DFT results

r²SCAN run on Y3Pt2Ni [P21/m], neutral Pt vacancy (next to 2 Ni and 7 Y), 24-atom cell, from the pure elements finished: defect formation enthalpy ΔH_f = 3.1 eV
r²SCAN run on tetragonal Co2CuTe4 [I41/amd, No. 141], neutral Cu(i), 28-atom simulation cell, with respect to the elemental phases finished: defect formation enthalpy ΔH_f = 0.9 eV
HSE06 run on orthorhombic Pb4SnTe5 [Immm, No. 71], neutral V(Pb) (site 1 of 2), 30-atom simulation cell, with respect to the elemental phases (remark: doubtful: it includes the strain energy of another functional's geometry) finished: defect formation enthalpy ΔH_f = 2.0 eV
PBEsol run on trigonal B3P2Sb [P3m1, No. 156], neutral V(P) (site 4 of 4), 48-atom simulation cell, with respect to the elemental phases (remark: doubtful: the cell, or its vacuum, may be too small for this result) finished: defect formation enthalpy ΔH_f = 4.2 eV